Simulation summary

Within WC, the neutral oxygen interstitial in monoclinic ZrTiH4 (C2/m) (24-atom cell) is found to have a near-Fermi-level density of states (DOS, window half-width ≈ 0.4 eV) of 0.366 states/eV per atom.
Within rSCAN, tetragonal In2AsBr3 (P4/mmm) is found to have a near-Fermi-level density of states (DOS, window half-width ≈ 0.4 eV) of 0.445 states/eV per atom.
monoclinic NbMoS2Se2 (Pm) was studied in r2SCAN+D3(BJ), where its near-Fermi-level density of states (DOS, window half-width ≈ 0.4 eV) equals 0.487 states/eV per atom.
Within PBEsol, cubic Laves phase ScIr2 is found to have a near-Fermi-level density of states (DOS, window half-width ≈ 0.4 eV) of 0.759 states/eV per atom.
hexagonal TiMo3N4 (P-6m2) was studied in AM05, where its near-Fermi-level density of states (DOS, window half-width ≈ 0.4 eV) equals 0.429 states/eV per atom.
A neutral B interstitial in NbWMoSi6 (Fmm2) (27-atom cell) was studied in PBEsol, where its near-Fermi-level density of states (DOS, window half-width ≈ 0.4 eV) equals 0.176 states/eV per atom.
Within PBEsol, a neutral N vacancy in delta′-Ti2N (I41/amd) (30-atom cell) is found to have a near-Fermi-level density of states (DOS, window half-width ≈ 0.4 eV) of 0.613 states/eV per atom.
Within LDA, HfNbN2 (P-3m1) is found to have a near-Fermi-level density of states (DOS, window half-width ≈ 0.4 eV) of 0.272 states/eV per atom.
Within r2SCAN+D3(BJ)-ATM, a substitutional chlorine impurity at the sulfur site (site 3 of 4) in orthorhombic VW2NbS8 (Pmm2) (1 in 16) is found to have a near-Fermi-level density of states (DOS, window half-width ≈ 0.4 eV) of 0.245 states/eV per atom and a spin polarization near the Fermi level of -32.19 %.
orthorhombic In2AlAsSb2 (F222) was studied in PBEsol, where its near-Fermi-level density of states (DOS, window half-width ≈ 0.4 eV) equals 0.384 states/eV per atom.
A neutral oxygen vacancy in rutile MoO2 (P4_2/mnm) (24-atom cell) was studied in LDA, where its near-Fermi-level density of states (DOS, window half-width ≈ 0.4 eV) equals 0.669 states/eV per atom, its spin polarization near the Fermi level equals 3.01 %, its total spin moment ms of the cell equals 4.782 μ_B and its maximum atom-resolved spin moment equals 1.131 μ_B.
trigonal ZrTe2 (P-3m1) was studied in PBEsol, where its near-Fermi-level density of states (DOS, window half-width ≈ 0.4 eV) equals 0.335 states/eV per atom.
Within PBEsol, a neutral tin vacancy (next to 6 Au) in hexagonal AuCuSn2 (P-6m2) (32-atom cell) is found to have a near-Fermi-level density of states (DOS, window half-width ≈ 0.4 eV) of 0.352 states/eV per atom.
Within PBEsol, a substitutional silicon impurity at the germanium site in tetragonal YCo2Ge2 (I4/mmm) (1 in 10) is found to have a near-Fermi-level density of states (DOS, window half-width ≈ 0.4 eV) of 0.670 states/eV per atom.
Within PBE, a neutral calcium vacancy in tetragonal CaCo2P2 (I4/mmm) (25-atom cell) is found to have a near-Fermi-level density of states (DOS, window half-width ≈ 0.4 eV) of 0.634 states/eV per atom, a spin polarization near the Fermi level of 16.62 % and a maximum atom-resolved spin moment of 0.523 μ_B.
A substitutional arsenic impurity at the sulfur site (next to 4 Cd and 2 Sn) in orthorhombic Cd3SnS4 (Cmmm) (25% As) was studied in PBE (remark: doubtful: the average over energy may be far from the value at the Fermi level itself, and can even change the other way), where its near-Fermi-level density of states (DOS, window half-width ≈ 0.4 eV) equals 0.171 states/eV per atom.
trigonal Ga3AsSb2 (P3m1) (under +3% of biaxial strain in the (0001) plane ({111} on the underlying cubic axes)) was studied in rSCAN (remark: doubtful), where its near-Fermi-level density of states (DOS, window half-width ≈ 0.4 eV) equals 0.037 states/eV per atom.
A neutral phosphorus vacancy in tetragonal Mg4P2Se (P4/mmm) (28-atom cell) was studied in PBE, where its near-Fermi-level density of states (DOS, window half-width ≈ 0.4 eV) equals 0.239 states/eV per atom.
Within PBEsol, a substitutional silicon impurity at the aluminum site (next to 8 Al and 4 Ta) in tetragonal Ta3Al5 (P4/mmm) (10% Si) is found to have a near-Fermi-level density of states (DOS, window half-width ≈ 0.4 eV) of 0.464 states/eV per atom.
Within BLYP, cubic ZrP (Fm-3m) (remark: doubtful: the k-mesh, or the interpolation on it, may be too coarse) is found to have a near-Fermi-level density of states (DOS, window half-width ≈ 0.4 eV) of 0.491 states/eV per atom.
monoclinic HfTa2Mo2C5 (C2/m) was studied in RPBE, where its near-Fermi-level density of states (DOS, window half-width ≈ 0.4 eV) equals 0.326 states/eV per atom.
Within PBE+D3(BJ), a neutral niobium interstitial in hexagonal NbW2MoS8 (P-6m2) (36-atom cell) is found to have a near-Fermi-level density of states (DOS, window half-width ≈ 0.4 eV) of 0.371 states/eV per atom.
Within PBE, monoclinic HfWO5 (Pm) is found to have a near-Fermi-level density of states (DOS, window half-width ≈ 0.4 eV) of 0.033 states/eV per atom.
Within rSCAN, ZrTi2N3 (P-3m1) is found to have a near-Fermi-level density of states (DOS, window half-width ≈ 0.4 eV) of 0.380 states/eV per atom.